{"formula": "aqueous-phase C2H3N4⁻", "case": "singlet; ligand, in any protonation state: 3-amino-1,2,4-triazole", "xc": "ωB97M-V/SMD//B3LYP-D4 with no outer waters", "energy of the highest occupied molecular orbital [eV]": -7.702, "lowest virtual orbital energy ε_L (possibly a diffuse state) [eV]": 1.416, "solvation energy ΔE_solv in implicit solvent [kJ/mol]": -287.4, "total dipole moment (COM origin) [D]": 4.70}
{"formula": "H on the O site of an amorphous HfO2 film stacked between Pt(111) electrodes", "case": "1.9 Å from the electrode's outer plane at interface 1, at a site bonded to 2 Hf + 1 Pt, 9.9×10¹³ per cm²", "xc": "PBEsol", "remark": "one site in one model; the defect moves or rebonds away from this site", "number of electrons donated to the metal gate by the defect, Bader partitioning": 1.30, "Bader charge of the H atom [e]": 0.54}
{"formula": "gas-phase dissociative ionization e⁻ + Zr(NEt2)2 → Zr(NEt2) + NEt2⁺ (rearranged) + 2 e⁻", "xc": "r²SCAN-D4//ωB97X-D3(BJ)", "remark": "not checked against measurements; a ground state's spin is unsure", "thermodynamic threshold (T = 0 K) [eV]": 9.10}
{"formula": "amorphous InGaZnO4 generated with a cooling rate of 270 K/ps", "case": "O atom (bonded to 1 In and 2 Ga; 3.99 Å from the defect) at interstitial H (charge -1; as a hydroxyl; nearest metals Ga at 2.5 Å, Zn at 2.6 Å, Ga at 2.6 Å, In at 2.8 Å and Ga at 3.0 Å)", "xc": "LAK on r²SCAN geometries", "remark": "such values missed their lab check; a learned potential made the glass; metals trap two of the electrons, and in HSE06 such forms are almost never as stable as charge +1; includes a lasting rearrangement of the glass", "¹⁷O NMR quadrupolar coupling parameter C_Q [MHz]": 3.05}
{"formula": "aqueous-phase Si–O bond scission by H2O in the SiF3–OB(OH)2 cluster model of borosilicate glass", "case": "3 further explicit waters, in pure water, associative path", "xc": "r²SCAN-D4/SMD//B3LYP-D4", "remark": "this method missed its lab check", "activation free energy at 25 °C (largest rise from the reactants or any earlier minimum) [kJ/mol]": 26.9, "log₁₀(k_TST/s⁻¹) per bond (pure H₂O, 25 °C)": 8.1}
{"formula": "fcc Cs", "case": "r2SCAN structure", "xc": "r2SCAN", "v_F (Fermi-surface average) [×10⁵ m/s]": 6.36}
{"formula": "C", "sg": "Fd-3m", "case": "W on C's site", "xc": "DD-RSH-CAM", "distance between W and its nearest neighbor C in the -1 charge state [angstrom]": 1.85, "off-center displacement of W (charge state -1) [angstrom]": 0.01}
{"formula": "metathesis reaction CuI + AlH3 → CuH + AlH2I in the gas phase", "xc": "collision-limit rate theory on r²SCAN-D4//ωB97X-D3(BJ)", "remark": "not checked against measurements; no saddle was found, and the real rate may be far lower; the pair may be trapped as a complex", "log10 k_∞ at 100 °C (upper limit, k_∞ in cm³ molecule⁻¹ s⁻¹)": -9.6, "log10 k_∞ at 200 °C (upper limit, k_∞ in cm³ molecule⁻¹ s⁻¹)": -9.5, "log10 k_∞ at 300 °C (upper limit, k_∞ in cm³ molecule⁻¹ s⁻¹)": -9.5, "log10 k_∞ at 400 °C (upper limit, k_∞ in cm³ molecule⁻¹ s⁻¹)": -9.4}
{"formula": "R-stacked bilayer MoSe2 sliding from the AbA BcB to the AbA CaC configuration", "case": "under a vertical pressure of 4 GPa, sites lettered from the bottom, anions in capitals", "xc": "r²SCAN+rVV10", "remark": "not checked against measurements", "lattice const. (fixed to the 1L value) [angstrom]": 3.302, "change in the electrostatic potential offset (upper vacuum plateau minus lower) [mV]": 188.4, "switchable 2D polarisation (half the magnitude of the change in vertical dipole per unit area) [pC/m]": 0.834, "barrier to relative in-plane translation of the layers [meV per unit cell]": 38.86, "area-normalised energy barrier to interlayer sliding [meV Å⁻²]": 4.115, "interlayer shear strength [MPa]": 1080}
{"formula": "layer of adsorbed OH on Si-terminated hexagonal MoSi2(10-11)", "case": "1.07 nm² cell", "xc": "optB88-vdW//rev-vdW-DF2", "remark": "not checked against measurements; the surface itself rearranges", "integral formation energy per adsorbate at 3.7 nm⁻², H2O(g)/H2(g) references [eV]": -1.20, "integral formation energy per adsorbate at 7.5 nm⁻², H2O(g)/H2(g) references [eV]": -1.13, "integral formation energy per adsorbate at 11.2 nm⁻², H2O(g)/H2(g) references [eV]": -1.14, "integral formation energy per adsorbate at 13.1 nm⁻², H2O(g)/H2(g) references [eV]": -1.11, "integral formation energy per adsorbate at 15.0 nm⁻², H2O(g)/H2(g) references [eV]": -1.08}
{"formula": "wurtzite AlN with 4.17% Zn and 4.17% Si on the cation sublattice", "case": "stress-free, one quasi-random Al44Zn2Si2N48 cell", "xc": "r2SCAN", "remark": "not checked against measurements", "unit-cell parameter a [angstrom]": 3.105, "lattice parameter c [angstrom]": 4.987}
{"formula": "gas-phase abstraction Ir(MeCp)(chd) + OH → Ir(cyclo[C(CH2)CHCHCHCH])(chd) + H2O", "case": "chd: 1,3-cyclohexadiene", "xc": "transition-state theory with Eckart tunneling on ωB97M-V//ωB97X-D3(BJ)", "remark": "not checked against measurements", "log10 k_HPL at 100 °C (k in cm³/molecule/s)": -13.4, "log10 k_HPL at 200 °C (k in cm³/molecule/s)": -13.3, "log10 k_HPL at 300 °C (k in cm³/molecule/s)": -13.2, "log10 k_HPL at 400 °C (k in cm³/molecule/s)": -13.1}